{"compound": "alpha-Al2O3", "system": "C–Si defect pair (C_Al–Si_Al), in its lowest form at each charge", "method": "HSE", "remark": "not checked against measurements", "minimum principal component of the elastic dipole tensor, charge state +2, Fermi level at the valence band maximum (positive for expansion) [eV]": -12.6, "median eigenvalue of Pij for q = +2 and EF = Ev (positive = lattice expansion) [eV]": -12.6, "maximum eigenvalue of the elastic dipole tensor Pij for q = +2 and EF = E_VBM (positive = expansive) [eV]": 17.1}
{"compound": "wurtzite AlN", "system": "Sc–Sc defect pair (Sc_Al–Sc_Al), in its lowest form at each charge", "method": "HSE", "remark": "not checked against measurements", "minimum principal component of the elastic dipole tensor, charge state -1, Fermi level at the valence band maximum (positive for expansion) [eV]": 13.6, "median eigenvalue of Pij for q = -1 and EF = Ev (positive = lattice expansion) [eV]": 25.5, "maximum eigenvalue of the elastic dipole tensor Pij for q = -1 and EF = E_VBM (positive = expansive) [eV]": 28.0}
{"compound": "diamond-cubic Ge", "space_group": "Fd-3m", "system": "As–Sb defect pair (As_Ge–Sb_Ge), in its lowest form at each charge", "method": "DD-r2SCAN", "lowest principal value of the force dipole tensor at defect charge q = 0 (positive when it dilates the crystal) [eV]": 4.5, "second-largest principal component of the elastic dipole tensor for charge state 0 (positive if the defect expands the lattice) [eV]": 4.5, "largest principal value of the elastic dipole tensor in charge state 0 (positive for lattice expansion) [eV]": 10.8}
{"compound": "wurtzite GaN", "system": "Mn–S defect pair (Mn_Ga–S_N), in its lowest form at each charge", "method": "HSE", "remark": "the pair may not be bound; not checked against measurements", "minimum principal component of the elastic dipole tensor, charge state +2, Fermi level at the valence band maximum (positive for expansion) [eV]": 9.2, "median eigenvalue of Pij for q = +2 and EF = Ev (positive = lattice expansion) [eV]": 15.0, "maximum eigenvalue of the elastic dipole tensor Pij for q = +2 and EF = E_VBM (positive = expansive) [eV]": 21.8}
{"compound": "zinc blende ZnS", "space_group": "F-43m", "system": "Au substitutional on Zn, in its lowest form at each charge", "method": "HSE", "remark": "not checked against measurements", "lowest principal value of the force dipole tensor at defect charge q = 0 (positive when it dilates the crystal) [eV]": -0.3, "second-largest principal component of the elastic dipole tensor for charge state 0 (positive if the defect expands the lattice) [eV]": 3.1, "largest principal value of the elastic dipole tensor in charge state 0 (positive for lattice expansion) [eV]": 4.6}
{"compound": "Si2N2O", "space_group": "Cmc21", "system": "Al–B defect pair (Al_Si–B_Si), in its lowest form at each charge", "method": "HSE", "remark": "the supercell may bias an open shell's anisotropy; not checked against measurements", "minimum principal component of the elastic dipole tensor, charge state +1, Fermi level at the valence band maximum (positive for expansion) [eV]": -8.2, "median eigenvalue of Pij for q = +1 and EF = Ev (positive = lattice expansion) [eV]": -5.2, "maximum eigenvalue of the elastic dipole tensor Pij for q = +1 and EF = E_VBM (positive = expansive) [eV]": 0.7}
{"compound": "4H-SiC", "space_group": "P63mc", "system": "Mg–Ti defect pair (Mg_Si–Ti_Si), in its lowest form at each charge", "method": "HSE", "remark": "the spin is unsure; not checked against measurements", "lowest principal value of the force dipole tensor at defect charge q = 0 (positive when it dilates the crystal) [eV]": 15.8, "second-largest principal component of the elastic dipole tensor for charge state 0 (positive if the defect expands the lattice) [eV]": 18.7, "largest principal value of the elastic dipole tensor in charge state 0 (positive for lattice expansion) [eV]": 21.3}
{"compound": "monoclinic ZrO2", "space_group": "P21/c", "system": "La–H defect pair (La_Zr–H_i), in its lowest form at each charge", "method": "r²SCAN", "remark": "not checked against measurements", "lowest principal value of the force dipole tensor at defect charge q = 0 (positive when it dilates the crystal) [eV]": 16.2, "second-largest principal component of the elastic dipole tensor for charge state 0 (positive if the defect expands the lattice) [eV]": 22.0, "largest principal value of the elastic dipole tensor in charge state 0 (positive for lattice expansion) [eV]": 23.8}
{"compound": "cubic Y2O3", "space_group": "Ia-3", "system": "Hf–O defect pair (Hf_Y–O_i), in its lowest form at each charge", "method": "HSE", "remark": "not checked against measurements", "minimum principal component of the elastic dipole tensor, charge state -1, Fermi level at the valence band maximum (positive for expansion) [eV]": -2.8, "median eigenvalue of Pij for q = -1 and EF = Ev (positive = lattice expansion) [eV]": 0.7, "maximum eigenvalue of the elastic dipole tensor Pij for q = -1 and EF = E_VBM (positive = expansive) [eV]": 3.0}
{"compound": "m-HfO2", "system": "Zr–Cu defect pair (Zr_Hf–Cu_i), in its lowest form at each charge", "method": "r²SCAN", "remark": "not checked against measurements", "minimum principal component of the elastic dipole tensor, charge state -1, Fermi level at the valence band maximum (positive for expansion) [eV]": 9.0, "median eigenvalue of Pij for q = -1 and EF = Ev (positive = lattice expansion) [eV]": 13.5, "maximum eigenvalue of the elastic dipole tensor Pij for q = -1 and EF = E_VBM (positive = expansive) [eV]": 21.5}
{"compound": "zinc-blende CdTe", "space_group": "F-43m", "system": "interstitial O, in the lowest form on its migration path", "method": "HSE", "remark": "a rival form or path lies close; not checked against measurements", "lowest principal value of the force dipole tensor at defect charge q = 0 (positive when it dilates the crystal) [eV]": 2.4, "second-largest principal component of the elastic dipole tensor for charge state 0 (positive if the defect expands the lattice) [eV]": 2.5, "largest principal value of the elastic dipole tensor in charge state 0 (positive for lattice expansion) [eV]": 6.6}
{"compound": "osbornite (TiN)", "system": "Be substitutional on Ti", "method": "RPBE", "remark": "not checked against measurements", "lowest eigenvalue of the elastic dipole tensor (positive for lattice expansion) [eV]": -5.6, "intermediate eigenvalue of the elastic dipole tensor (positive for lattice expansion) [eV]": -5.6, "largest principal value of the elastic dipole tensor (positive for lattice expansion) [eV]": -2.0}